formula & symmetry & case & functional & volume [Å³ per atom] \\
\hline
SnInAu$_3$Ag$_3$ & P$\bar{6}$m2 & 3 + 3 superlattice & PET-OMAD-S (machine-learned potential) & 18.1 \\
CuNi & P4/mmm & 3 + 3 superlattice & MEAM (force field) & 11.3 \\
Zn$_2$GeSe$_2$S$_2$ & Fmm2 & 3 + 3 superlattice & PET-MAD-S 1.6+D3(BJ) (machine-learned potential) & 22.4 \\
ordered Sn$_{0.5}$Ge$_{0.5}$S & Cm & - & DFT-PBEsol & 21.7 \\
FeMoCo3Pt3 & Pmm2 & 2 + 2 superlattice & DFT-PBE & 13.4 \\
Ru$_2$SiP & Pmc2$_1$ & - & SevenNet-l3i5 (machine-learned potential) & 13.7 \\
MgSnO3 & Cm & - & SevenNet-l3i5 (machine-learned potential) & 11.6 \\
Zr2NiPtGe2 & P-4m2 & 2 + 2 superlattice & DFT-PBEsol & 17.9 \\